Simulation summary

1. Pb4Zn2Se3Te3 (space group C2/m): r2SCAN meta-GGA shortest center-to-vertex distance in the Pb coordination polyhedron 2.989 Å, longest Pb–neighbour distance in the first coordination sphere 3.527 Å
2. BaZrPbO₅ (space group C2/c): HSE06 hybrid DFT shortest center-to-vertex distance in the Pb coordination polyhedron 2.042 Å, longest Pb–neighbour distance in the first coordination sphere 2.046 Å
3. Pb6S2SeTe3 (space group C2/m): r2SCAN meta-GGA shortest center-to-vertex distance in the Pb coordination polyhedron 3.027 Å, longest Pb–neighbour distance in the first coordination sphere 3.258 Å